DFT results

the antipolar Pbca phase of HfO$_{2}$ (epitaxially strained to the (101) plane of the polar phase at +3% biaxial strain, in its own lowest-energy orientation) was studied in LDA (remark: not checked against measurements), where its shortest lattice parameter of the pseudocubic cell equals 5.043 Å, its intermediate axis length of the pseudocubic unit cell equals 5.087 Å and its maximum pseudocubic lattice parameter equals 5.127 Å.